[r2SCAN] an O vacancy holding one H in amorphous In-Ti oxide (In:Ti = 5:1), Fermi level at the conduction band minimum, against ½O2 and ½H2 (remark: a learned potential made the glass; not checked against measurements; single trapped electrons weren't searched, and may be lower in hybrids; some of its traps are shallow in r2SCAN, and may ionise in a larger cell; at some sites another trap is over 1 eV lower): standard deviation of the site-dependent formation energy for the charge state q = -1 = 0.75 eV